We ran PBEsol on triclinic Ba$_{2}$Cu$_{4}$Sn$_{2}$SeS$_{5}$Te$_{2}$ (space group P1) and found that its ΔE$_{f}$ is -0.69 eV per atom.

When orthorhombic Au$_{3}$Cu (space group Pmmn) is calculated with HSE06, the ΔE$_{f}$ is -0.03 eV per atom. Experiment gives Au3Cu (phase not stated) a formation enthalpy of -16.1 kJ/mol (298 K).

When Ta2VS2Se4 (space group P3m1) is calculated with r²SCAN+rVV10, the ΔE$_{f}$ is -0.94 eV per atom.

We ran PBE+U on hexagonal Rb$_{3}$Ni$_{2}$F$_{9}$ (space group P6$_{3}$/mmc) and found that its ΔE$_{f}$ is -2.47 eV per atom.

When trigonal Ga$_{2}$AlNAs$_{2}$ (space group P$\bar{3}$m1) is calculated with PBEsol, the ΔE$_{f}$ is 0.07 eV per atom.

When hexagonal Zr$_{3}$NiGa$_{2}$Al$_{3}$ (space group P$\bar{6}$2m) is calculated with TM (remark: doubtful: it includes the strain energy of another functional's geometry), the ΔE$_{f}$ is -0.68 eV per atom.

We ran PBEsol on trigonal TaNbCo$_{4}$ (space group P$\bar{3}$m1) and found that its ΔE$_{f}$ is -0.23 eV per atom.

We ran vdW-DF-cx on orthorhombic Y$_{3}$Cu$_{4}$Ge$_{4}$ (space group Immm) (remark: doubtful: it includes the strain energy of another functional's geometry) and found that its ΔE$_{f}$ is -0.70 eV per atom.